Computed values

NaAgIn2Te4 in I-42m, (100) surface, 16.0 Å film by r2SCAN+rVV10 -> ionization potential (IP) 4.92 eV